First-principles data

* trigonal HfZrO [P3m1], shear strain of +2.4% between the [0001] and [1-100] directions: DFT (LDA) electronic density of states near the Fermi level (within about 0.2 eV) 0.298 states/eV per atom, mean Fermi velocity ⟨vF⟩ 4.974 10⁵ m/s, elastic strain energy 2.708 meV atom⁻¹, shear stress τ 2.397 GPa
* tetragonal RhPtCu4 [P4/mmm]: DFT-r2SCAN electronic density of states near the Fermi level (within about 0.2 eV) 0.724 states/eV per atom, directionally averaged bare plasma frequency 5.772 eV, Drude plasma frequency for light polarized in the basal plane 6.368 eV, ħω_p,c 4.344 eV, orientation-averaged ρλ product 8.172 10⁻¹⁶ Ω m², ρλ figure of merit for basal-plane transport 6.644 10⁻¹⁶ Ω m²